When CdMg4O5 (I-4m2) (+1.6% biaxial strain in the (001) plane) is calculated with PET-OMat-S (machine-learned potential), the strain energy is 1.938 meV atom⁻¹ and the half-trace of the in-plane stress tensor (compression negative) is 1.341 GPa. When Au1 Na1 Te1 (P63/mmc, hexagonal) (+1% uniaxial strain along [0001]) is calculated with PBE, the strain energy is 0.125 meV atom⁻¹ and the uniaxial stress σ (positive in tension) is 0.234 GPa. When ZnTe (F-43m) (-1% biaxial strain in the (001) plane) is calculated with Stillinger-Weber (force field), the strain energy is 1.222 meV atom⁻¹ and the half-trace of the in-plane stress tensor (compression negative) is -0.694 GPa. When O6 V2 Zn1 (C2, monoclinic) (+0.75% biaxial strain in the (001) plane) is calculated with PBE (remark: doubtful: it includes the strain energy of another functional's geometry), the strain energy is -1.614 meV atom⁻¹. We ran LDA on Mg3 Se1 Te2 (P3m1, trigonal) (+1% biaxial strain in the (0001) plane, other dimensions held) and found that its strain energy is 1.822 meV atom⁻¹ and its half-trace of the in-plane stress tensor (compression negative) is 0.924 GPa. We ran PBE on Bi3 Sb5 (R3m, rhombohedral) (+6.75% shear strain between [0001] and [11-20]) and found that its strain energy is 9.250 meV atom⁻¹ and its shear stress τ is 1.362 GPa. When Al1 B5 N6 (P3m1, trigonal) (-2% uniaxial strain along [1-100]) is calculated with GFN1-xTB (tight binding), the strain energy is 5.416 meV atom⁻¹ and the uniaxial stress σ (positive in tension) is -12.96 GPa. When AgCu5Sb2 (Amm2) (+1% biaxial strain in the (001) plane) is calculated with PET-OMat-S (machine-learned potential), the strain energy is 0.527 meV atom⁻¹ and the half-trace of the in-plane stress tensor (compression negative) is 0.590 GPa. When Nb7 Zr1 (P2/m, monoclinic) (-0.75% biaxial strain in the (100) plane) is calculated with PBEsol (remark: doubtful), the strain energy is 0.782 meV atom⁻¹. When Al1 Ga2 In1 S6 (R3, rhombohedral) (-1.5% uniaxial strain along [11-20]) is calculated with LDA, the strain energy is 1.481 meV atom⁻¹ and the uniaxial stress σ (positive in tension) is -1.664 GPa. We ran PET-MAD-S 1.6 (machine-learned potential) on In2Al5As7 (I-4m2) (-1.5% biaxial strain in the (110) plane) and found that its strain energy is 3.510 meV atom⁻¹ and its half-trace of the in-plane stress tensor (compression negative) is -1.517 GPa. When Bi4 O4 Se1 Te1 (C2/m, monoclinic) (-1.5% uniaxial strain along [001]) is calculated with PBE, the strain energy is 1.541 meV atom⁻¹ and the uniaxial stress σ (positive in tension) is -1.586 GPa. We ran r2SCAN on Pb1 S2 (I4/mcm, tetragonal) (+1% biaxial strain in the (100) plane, other dimensions held) and found that its strain energy is 1.614 meV atom⁻¹ and its half-trace of the in-plane stress tensor (compression negative) is 1.154 GPa. We ran MACE-MPA-0 (machine-learned potential) on O8 Ti3 V1 (P-4m2, tetragonal) (+3% uniaxial strain along [001]) and found that its strain energy is 3.006 meV atom⁻¹ and its uniaxial stress σ (positive in tension) is 2.643 GPa. When Ni1 Pd1 Sn2 (Pmc21, orthorhombic) (+1.5% uniaxial strain along [010]) is calculated with PBEsol (remark: doubtful), the strain energy is 0.561 meV atom⁻¹. We ran MACE-MPA-0 (machine-learned potential) on La1 Lu1 O3 (C2/m, monoclinic) (+1.5% uniaxial strain along [010]) and found that its strain energy is 0.979 meV atom⁻¹ and its uniaxial stress σ (positive in tension) is 1.431 GPa. When As3 Ga2 In1 (Imm2, orthorhombic) (+4.5% uniaxial strain along [001]) is calculated with PBEsol, the strain energy is 10.43 meV atom⁻¹ and the uniaxial stress σ (positive in tension) is 3.175 GPa. When beta-Si3N4 (-0.5% uniaxial strain along [0001]) is calculated with non-SCC DFTB (tight binding), the strain energy is 0.433 meV atom⁻¹ and the uniaxial stress σ (positive in tension) is -2.677 GPa. When CoNi2Cu2 (R3m) (-1% biaxial strain in the (0001) plane) is calculated with EAM (force field), the strain energy is 2.525 meV atom⁻¹ and the half-trace of the in-plane stress tensor (compression negative) is -3.693 GPa. When Al1 O6 Sc1 Y2 (P-6m2, hexagonal) (-0.5% biaxial strain in the (0001) plane) is calculated with PBE, the strain energy is 0.558 meV atom⁻¹ and the half-trace of the in-plane stress tensor (compression negative) is -1.267 GPa. We ran PBE on Ga2 P1 Sb1 (P-4m2, tetragonal) (+1.2% biaxial strain in the (001) plane) and found that its strain energy is 1.913 meV atom⁻¹ and its half-trace of the in-plane stress tensor (compression negative) is 1.124 GPa. We ran CHGNet 0.3.0 (machine-learned potential) on Pt2 Si2 Th1 (P4/nmm, tetragonal) (-3% biaxial strain in the (001) plane) and found that its strain energy is 8.762 meV atom⁻¹ and its half-trace of the in-plane stress tensor (compression negative) is -2.678 GPa. When a sheet of H2ZnO2 (+0.5% biaxial strain in its plane) is calculated with PBEsol, the strain energy is 0.151 meV atom⁻¹ and the mean in-plane stress (σxx + σyy)/2 (negative in compression) is 0.449 N/m. When Ag1 Al2 Ni1 (R3m, rhombohedral) (+3% biaxial strain in the (0001) plane) is calculated with EAM (force field), the strain energy is 14.13 meV atom⁻¹ and the half-trace of the in-plane stress tensor (compression negative) is 4.462 GPa.